Computed values

## trigonal Ga$_{3}$PAsSb [P3m1], (11$\bar{2}$0) surface, slab thickness = 8.1 Å
DFT-LDA results
ionization energy: 5.08 eV

## molybdenum disulphide (MoS$_{2}$), Fe-for-Mo substitution in a sheet, doped with 25% iron
rSCAN results
ionization energy: 5.36 eV

## tetragonal Rb$_{2}$SiBrI$_{5}$ [I4mm], (100) surface, slab thickness = 15.8 Å
DFT (PBE) results
ionization energy: 5.39 eV

## Sn3S2Se4 [Cm], sheet, 2 layers
DFT-LDA results
remark: doubtful
ionization energy: 5.91 eV

## trigonal ZrSSe [P$\bar{3}$m1], 2D sheet, number of layers: 2
r2SCAN meta-GGA results
ionization energy: 6.17 eV

## tetragonal yttrium oxyfluoride, (100) surface, slab thickness = 7.6 Å
DFT (PBEsol) results
ionization energy: 5.38 eV

## tetragonal lead zinc oxide PbZnO$_{2}$ [P4mm], 2D sheet, thickness 1 layer
HSE06 hybrid DFT results
remark: doubtful
ionization energy: 4.92 eV

## wurtzite aluminum arsenide, (11$\bar{2}$0) surface, slab thickness = 6.0 Å
r2SCAN meta-GGA results
ionization energy: 5.69 eV
experimental value: AlAs (F-43m): ionisation energy = 6 eV

## Pb3SSeTe [No. 156], (11-20) face, 4.3 Å thick film
HSE06@PBE results
ionization energy: 5.19 eV

## gallium aluminum arsenide Ga$_{2}$Al$_{3}$As$_{5}$, (100)-oriented film, ~8 Å thick ({110} of the parent cubic lattice)
DFT (PBE) results
ionization energy: 5.20 eV

## 4H-tin(IV) sulfide, 2D sheet, thickness 1 layer
revPBE+D3(BJ) results
ionization energy: 6.96 eV
experimental value: SnS2 (P-3m1): ionisation energy = 6.44 eV (single crystal, 300 K, slight surface contamination, possible band bending, XPS)

## ZrTiS6, sheet
r2SCAN meta-GGA results
remark: doubtful
ionization energy: 6.05 eV

## trigonal magnesium germanium nitride (MgGeN$_{2}$) [P3m1], (11$\bar{2}$0) surface, slab thickness = 6.4 Å
DFT (PBEsol) results
ionization energy: 5.08 eV

## orthorhombic Ga$_{2}$AlAsSb$_{2}$ [Imm2], (100) surface, slab thickness = 4.3 Å
HSE06@PBE results
ionization energy: 5.26 eV

## chalcopyrite magnesium silicon arsenide, (110) surface, slab thickness = 6.3 Å
revPBE+D3(BJ) results
ionization energy: 4.80 eV

## rhombohedral Al$_{2}$PAs [R3m], (11$\bar{2}$0) surface, slab thickness = 7.9 Å
DFT (PBE) results
ionization energy: 5.60 eV

## M'-yttrium tantalate [P2/c], (010) surface, slab thickness = 5.5 Å
DFT (PBE) results
ionization energy: 7.64 eV

## rhombohedral cobalt aluminum oxide CoAlO$_{3}$ [R$\bar{3}$], (11$\bar{2}$0) surface, slab thickness = 9.6 Å
DFT (PBEsol) results
ionization energy: 5.93 eV

## Bi3SbTe6 [Pm], sheet, 1 layer
HSE06@PBE results
ionization energy: 5.43 eV

## SnBiSbTe4, sheet
DFT (PBEsol) results
ionization energy: 4.99 eV

## hexagonal gallium(III) nitride, (10$\bar{1}$0) surface, slab thickness = 8.4 Å
PBE0@PBE results
ionization energy: 6.89 eV
experimental value: GaN (P63mc): ionisation energy = 7.5 eV (p-type; sum of electron affinity and band gap)

## wurtzite germanium carbide, (10$\bar{1}$0) surface, d$_{slab}$ = 8.4 Å, hydrogen termination
HSE06@PBE results
ionization energy: 4.97 eV

## B1 potassium fluoride, (110) surface, slab thickness = 16.9 Å
DFT (PBEsol) results
ionization energy: 5.64 eV
experimental value: KF (Fm-3m): ionisation energy = 10.44 eV (photoelectric threshold)

## wurtzite AlN [P63mc], (10-10) surface, 10.8 Å film
DFT (PBEsol) results
ionization energy: 5.72 eV
experimental value: AlN (P63mc): ionisation energy = 9.5 eV (air-exposed epitaxial film, unchanged after sputter and anneal, synchrotron ARUPS)